First-principles data

PBE gives Fe₂CoPd in P4/mmm, tetragonal (-3.6% [001] uniaxial strain) a DOS near E_F (about ±0.2 eV) of 0.683 states/eV per atom, an average Fermi velocity of 3.479 10⁵ m/s, an electron spin polarization in an energy window around E_F of -59.27 % and a maximum site-projected spin moment of 2.795 μ_B.

PBE predicts that GeC in Cm, monoclinic (remark: doubtful) has a DOS near E_F (about ±0.2 eV) of 0.064 states/eV per atom.

PW91 predicts that ordered W₀.₇₅Mo₀.₂₅ in R-3m, rhombohedral has a DOS near E_F (about ±0.2 eV) of 0.499 states/eV per atom and an average Fermi velocity of 7.740 10⁵ m/s.

LDA gives fluorite-type LuH₂ a DOS near E_F (about ±0.2 eV) of 0.190 states/eV per atom and an average Fermi velocity of 7.180 10⁵ m/s.

LDA predicts that TiMoTe4 in P-6m2 (+1.2% biaxial strain in the (0001) plane) has a DOS near E_F (about ±0.2 eV) of 0.355 states/eV per atom, a strain-induced change in total energy of 2.461 meV atom⁻¹ and a mean in-plane stress (negative in compression) of 1.369 GPa.

PBE predicts that ordered Ta₀.₂₅Nb₀.₇₅N in Pmm2, orthorhombic (-3% biaxial (001) strain at constant perpendicular cell length) has a DOS near E_F (about ±0.2 eV) of 0.189 states/eV per atom and a mean in-plane stress (negative in compression) of -26.77 GPa.

PBEsol predicts that TiWN in P3m1 has a DOS near E_F (about ±0.2 eV) of 0.403 states/eV per atom, an average Fermi velocity of 5.440 10⁵ m/s, a G_VRH of 142.0 GPa, a polycrystalline Young's modulus (Hill) of 363.1 GPa, a c11 of 485.6 GPa and a c12 of 129.1 GPa.

PBEsol predicts that FeCo3PtNi3 in Pmm2 (-2.4% uniaxial strain along [010]) has a DOS near E_F (about ±0.2 eV) of 1.006 states/eV per atom, an electron spin polarization in an energy window around E_F of -66.23 %, a maximum site-projected spin moment of 2.505 μ_B, a strain-induced change in total energy of 7.339 meV atom⁻¹ and a tension-positive uniaxial stress of -8.691 GPa.

PBE gives anti-NiAs-type NbN ((10-10) biaxial strain, ε = -2%) a DOS near E_F (about ±0.2 eV) of 0.199 states/eV per atom and an average Fermi velocity of 5.108 10⁵ m/s.

PBEsol predicts that Hf4CN3 in Cmmm has a DOS near E_F (about ±0.2 eV) of 0.250 states/eV per atom.

PBE predicts that Si₅C₃Ge₂ in R3m, rhombohedral has a DOS near E_F (about ±0.2 eV) of 0.225 states/eV per atom.

PBEsol predicts that Ni₆AuHg in P-6m2, hexagonal ((11-20) biaxial strain, ε = +2.25%) has a DOS near E_F (about ±0.2 eV) of 1.427 states/eV per atom, an electron spin polarization in an energy window around E_F of -66.76 %, a maximum site-projected spin moment of 0.443 μ_B, a strain-induced change in total energy of 10.32 meV atom⁻¹ and a mean in-plane stress (negative in compression) of 6.169 GPa.

PBE gives CrReS₆ in P4/m, tetragonal (external pressure of 5 GPa) a DOS near E_F (about ±0.2 eV) of 0.432 states/eV per atom.

optB88-vdW predicts that a 2D slab of MoReS₄ has a DOS near E_F (about ±0.2 eV) of 0.582 states/eV per atom.

r²SCAN predicts that Tl₃Ge in P6₃/mmc, hexagonal (at the lattice parameters of Tl₃Pb) (remark: doubtful) has a DOS near E_F (about ±0.2 eV) of 0.551 states/eV per atom.

PBE predicts that PbSrNb₂O₆ in P4/mmm, tetragonal (+2.4% biaxial (001) strain at constant perpendicular cell length) has a DOS near E_F (about ±0.2 eV) of 0.344 states/eV per atom, a strain-induced change in total energy of 18.11 meV atom⁻¹ and a mean in-plane stress (negative in compression) of 8.723 GPa.

AM05 predicts that BiVSe₄ in P-6m2, hexagonal ((0001) biaxial strain, ε = +0.5%) has a DOS near E_F (about ±0.2 eV) of 0.574 states/eV per atom, an electron spin polarization in an energy window around E_F of -19.06 % and a maximum site-projected spin moment of 0.983 μ_B.

PBE gives AgCuZn₂ in P4/mmm, tetragonal (+3% [110] uniaxial strain) a DOS near E_F (about ±0.2 eV) of 0.254 states/eV per atom, an average Fermi velocity of 12.53 10⁵ m/s, a strain-induced change in total energy of 2.366 meV atom⁻¹ and a tension-positive uniaxial stress of 1.727 GPa.

PBEsol predicts that NbTaCSi in R3m, rhombohedral has a DOS near E_F (about ±0.2 eV) of 0.666 states/eV per atom and an average Fermi velocity of 5.092 10⁵ m/s.

PW91 gives PtNiSi₂ in Pmn2₁, orthorhombic a DOS near E_F (about ±0.2 eV) of 0.271 states/eV per atom.

PBEsol predicts that PbSiGe₂ in P3m1, trigonal has a DOS near E_F (about ±0.2 eV) of 0.135 states/eV per atom.

rVV10 gives TiOCl in Pmmn, orthorhombic ((001) biaxial strain, ε = -3%) a DOS near E_F (about ±0.2 eV) of 0.611 states/eV per atom and a mean in-plane stress (negative in compression) of -5.050 GPa.

PBEsol predicts that fluorite-type AuIn₂ ((001) biaxial strain, ε = -0.5%) has a DOS near E_F (about ±0.2 eV) of 0.344 states/eV per atom, an average Fermi velocity of 11.43 10⁵ m/s, a strain-induced change in total energy of 0.522 meV atom⁻¹ and a mean in-plane stress (negative in compression) of -0.542 GPa.

WC predicts that half-Heusler IrMnSb in F-43m has a DOS near E_F (about ±0.2 eV) of 0.420 states/eV per atom, an average Fermi velocity of 4.338 10⁵ m/s, an electron spin polarization in an energy window around E_F of 73.18 % and a maximum site-projected spin moment of 3.137 μ_B.

revPBE gives LuTiGe in P4/nmm, tetragonal a DOS near E_F (about ±0.2 eV) of 0.833 states/eV per atom.

r²SCAN predicts that HfTi2IrSi4 in Pm has a DOS near E_F (about ±0.2 eV) of 0.456 states/eV per atom.

LDA gives WVSeTe3 in P3m1 (-1.2% biaxial strain in the (0001) plane) a DOS near E_F (about ±0.2 eV) of 0.491 states/eV per atom, an electron spin polarization in an energy window around E_F of -5.01 % and a maximum site-projected spin moment of 0.546 μ_B.

revPBE gives CdO in Fm-3m a DOS near E_F (about ±0.2 eV) of 0.038 states/eV per atom.

PBE gives Ba₃Hf₃Al₂ in P-4m2, tetragonal (external pressure of 6 GPa) a DOS near E_F (about ±0.2 eV) of 1.159 states/eV per atom.

PBE+D3(BJ) gives ordered SnSSe₀.₅Te₀.₅ in P3m1, trigonal a DOS near E_F (about ±0.2 eV) of 0.235 states/eV per atom.

PBE gives ordered PtSb₀.₅As₀.₅ in P-6m2, hexagonal ((0001) biaxial strain, ε = -2%) (remark: doubtful: the average over energy may be far from the value at the Fermi level itself, and can even change the other way) a DOS near E_F (about ±0.2 eV) of 0.499 states/eV per atom.

LDA predicts that Al in Fm-3m has a DOS near E_F (about ±0.2 eV) of 0.386 states/eV per atom, a G_VRH of 34.49 GPa, a polycrystalline Young's modulus (Hill) of 91.14 GPa, an energy per atom referenced to the P63/mmc structure of -14.95 meV atom⁻¹, a Poisson's ratio (Hill) of 0.321 and a speed of sound (longitudinal, polycrystalline) of 6.800 km s⁻¹. When Al (Fm-3m) is measured, the shear modulus is 26 GPa (typical value), the Young's modulus is 69 GPa (bulk), the Poisson's ratio is 0.345 (293 K, isotropic aggregate) and the longitudinal speed of sound is 6420 m/s (298 K, rolled).